r²SCAN+rVV10 gives a S substitutional on Cl (SCl) in Li2IrCl6 (space group R-3) (16.7% S-doped) a density of states within about 0.4 eV of the Fermi energy of 0.058 states/eV per atom, a spin polarization near the Fermi level of -47.22 %, a total spin magnetic moment of the cell of 2 μB and a maximum local spin moment of 0.724 μB.